| Crystal | Case | Functional | Remark | Mean ICOHP prior to modification of the retained back-bonds to F and O neighbours, for surface La later bound to 1 newly introduced F [eV] | Mean ICOHP of the retained back-bonds between surface La bound to 1 newly introduced F and its F and O neighbours, following modification [eV] |
|---|---|---|---|---|---|
| restructured fluorinated hexagonal La₂O₃(0001) bearing F, with 2.5 O per nm² each replaced by 2 F | surface unit cell of 1.20 nm² | r2SCAN+rVV10 | a rebuilt layer, which a real surface needn't reach; from a provisional projection | -3.05 | -3.36 |